WC predicts that Mg5ZnO6 in P-3m1 has a calculated E_g of 3.5 eV.
HSE06 gives Al3InP4 in Cm a calculated E_g of 2.4 eV.
r2SCAN gives BeMgCd2Te4 in P-42m a calculated E_g of 2.0 eV.
PBEsol+SOC predicts that HfTi2SSe5 in P3m1 (on the lattice of HfSn2SSe5) has a calculated E_g of 0.0 eV.
TPSS predicts that SnPbScI7 in Cm has a calculated E_g of 1.7 eV.
HLE17 gives ordered AlAs0.25P0.75 in Amm2 a calculated E_g of 2.5 eV.
HSE06 gives HfNb2TaC4 in Pmmm (lattice parameters set to TiNb2TaC4 values) a calculated E_g of 0.0 eV.
PBE0 gives HfPtSi in F-43m (+2% strain along [001], no Poisson relaxation) a calculated E_g of 2.4 eV.
PBEsol predicts that PdZn2 in Fm-3m has a calculated E_g of 0.0 eV.
HSE06 gives ZrNbMoCu in F-43m a calculated E_g of 0.0 eV.
PBEsol predicts that TaTiN2 in Pmma has a calculated E_g of 0.0 eV.
HSE06 gives TiRh2Ge2 in I4/mmm (+3% biaxial strain in the (001) plane, other dimensions held) a calculated E_g of 0.0 eV.
HISS gives CaCdAl8O14 in C2 (-0.75% uniaxial deformation along [010]) a calculated E_g of 6.2 eV.
LDA gives SrCa2O3 in P-3m1 (at 3 GPa) a calculated E_g of 3.2 eV.
HSE12s predicts that 4H-ZnS (7.5 GPa) has a calculated E_g of 4.0 eV. In experiments on ZnS (4H, P63mc) at ambient pressure, the band gap is 3.85 eV.
HSE06 predicts that K2Al2SeS3 in P1 has a calculated E_g of 4.2 eV.
HISS+SOC predicts that HfTiAu in P4/nmm has a calculated E_g of 0.0 eV.
HSE06 gives CsAlH2 in Cmcm a calculated E_g of 1.4 eV.
LDA predicts that W3S2Se4 in P3m1 has a calculated E_g of 0.0 eV.
LDA gives wurtzite AlP in P63mc (-1.6% biaxial strain in the (0001) plane) (remark: doubtful: the k-points may have missed a band edge, or a crossing of bands) a calculated E_g of 1.9 eV. Experimentally, unstrained AlP (zincblende, F-43m) has a band gap of 2.49 eV (0 K, indirect).
HSE06 gives LuSeCl in F-43m a calculated E_g of 3.1 eV.
HSE06 predicts that trigonal BaSi2 in P-3m1 (-2.4% uniaxial deformation along [11-20]) has a calculated E_g of 0.0 eV. When unstrained BaSi2 (orthorhombic) is measured, the band gap is 1.3 eV (polycrystal, resistivity vs temperature).
HSE06 gives AuF in I4/mmm a calculated E_g of 0.0 eV.
HSE06 gives Li2AgAsS4 in I-42m (+1.5% biaxial strain in the (100) plane) a calculated E_g of 2.6 eV.
HSE06 gives TiWSe2Te2 in P-6m2 (lattice parameters set to NbWSe2Te2 values) a calculated E_g of 0.0 eV.
DD-RSH-CAM predicts that chalcopyrite AgAlS2 (under biaxial strain of +2.4% in the (110) plane) has a calculated E_g of 3.6 eV. In experiments on unstrained AgAlS2 (chalcopyrite, I-42d), the band gap is 3.13 eV.
r²SCAN+rVV10 gives AuSCl in P-1 a calculated E_g of 0.5 eV.
HSE06 predicts that SrPdP in I41md (-1% uniaxial strain along [100]) has a calculated E_g of 0.0 eV.
HSE06 predicts that Hg3MgZn3Se7 in P1 has a calculated E_g of 1.3 eV.
r2SCAN gives InGaSeS in Pm a calculated E_g of 1.0 eV.
PBEsol predicts that Rb2SiCl6 in Fm-3m has a calculated E_g of 3.1 eV.
GW (G₀W₀@PBE) predicts that AlVO4 in F-43m (6 GPa) has a calculated E_g of 6.7 eV.